InGaZnO4 (P2/m), vacancy of Zn, with its cations ordered, net spin 1 μB at charge -1 and 0 μB at charge -2 by HISS + one-dimensional multiphonon theory with HSE06 coupling (remark: one charge is never the lowest (negative U); such values missed their lab check badly, and real capture can be far faster) -> direct multiphonon capture cross-section at 300 K (electron capture at charge -1) 4.6e-19 cm²
wurtzite GaN (P6_3mc, no. 186), W interstitial, net spin 0 μB at charge +4 and 1 μB at charge +3, in a metastable form at charge +3 by HISS + one-dimensional multiphonon theory with HSE06 coupling (remark: the carrier changes its orbital on the way; from an extrapolated curve; other routes probably dominate; such values missed their lab check badly, and real capture can be far faster) -> direct multiphonon capture cross-section at 300 K (electron capture at charge +4) 1.5e-17 cm²
4H-SiC, Ta interstitial, net spin 1 μB at charge +4 and 0 μB at charge +3 by HISS + one-dimensional multiphonon theory with HSE06 coupling (remark: the same atoms are lower as another defect; an unsure charge correction; the repulsion is overstated; depends on where the coupling is taken; such values missed their lab check badly, and real capture can be far faster) -> direct multiphonon capture cross-section at 300 K (hole capture at charge +3) 1e-21 cm²
m-HfO2, defect pair of C replacing O and the H interstitial, on the O site with 3 Hf neighbours at a mean 2.08 Å, net spin 0 μB at charge +3 and 1 μB at charge +2, in a metastable form at charge +2 by r2SCAN + one-dimensional multiphonon theory with HSE06 coupling (remark: it has rearranged away from the named sites; one charge is never the lowest (negative U); from an extrapolated curve; near or past the s-wave limit, so it only shows fast capture; such values missed their lab check badly, and real capture can be far faster) -> direct multiphonon capture cross-section at 300 K (electron capture at charge +3) 3.6e-13 cm²